Calculated properties

* CHCOH adsorbed on Al/Cu-terminated η2-CuAl(001) (axes b < c < a): rev-vdW-DF2 shortest adsorbate-to-substrate C–Al bond distance 1.97 Å, length of the C–H bond in the adsorbed state 1.11 Å, C-C bond length of the adsorbed species 1.36 Å, length of the C–O bond in the adsorbed state 1.38 Å, length of the O–H bond in the adsorbed state 0.98 Å
* Al(CH3)3 adsorbed on Al-terminated Al3Ta(110) precovered with 7.2 Br per nm², 1.4 nm² cell: rev-vdW-DF2 (remark: the surface itself rearranges; the layer rearranges into a lower form than its reference; the layer has a lower arrangement that the search missed; may include a further rebuilding of the surface) shortest adsorbate-to-substrate C–Al bond distance 2.10 Å, maximum Al–C bond distance in the adsorbate 2.17 Å